First-principles data

transition-state theory on optB88-vdW//r²SCAN+rVV10 run on α-cristobalite SiO2(101) with 4.9 single silanols per nm², reaction O-H* + MoO2Cl2 → O-MoO2Cl* + HCl at a full inhibitor layer of (dimethylamino)trimethylsilane (bound by SiMe3(NMe2) + H* → SiC3H9* + C2H7N; 2.5 per nm²), less one molecule per cell,, 1.63 nm² cell, gas at 10 Pa (remark: not checked against measurements; with estimated vibrations) finished: Arrhenius activation energy referenced to the adsorbed state at 400 °C = 0.82 eV, log10 of the rate constant from the adsorbed state in s⁻¹ at 400 °C = 7.1, log10(k_rev/s⁻¹) at 400 °C = 10.2, log10 of the reaction probability at 400 °C = -5.0
transition-state theory on optB88-vdW//r²SCAN+rVV10 run on amorphous Si3N4 with 4.3×10¹⁴ cm⁻² NH2 and 4.3×10¹⁴ cm⁻² NH, reaction N-H* + IMe → N* and (IMe·H)* (IMe = 1,3-dimethylimidazol-2-ylidene), 1.16 nm² cell, gas at 10 Pa (remark: r2SCAN+rVV10 missed its lab check on sticking probabilities; its edge-sharing tetrahedra may be unusually reactive; one patch of a glass that a learned potential made; the slab has a lower form) finished: Arrhenius activation energy referenced to the adsorbed state at 250 °C = 0.38 eV, log10 of the rate constant from the adsorbed state in s⁻¹ at 250 °C = 7.7, log10(k_rev/s⁻¹) at 250 °C = 12.8, log10 of the forward turnover frequency in s⁻¹ at 250 °C, neglecting the reverse reaction = 4.3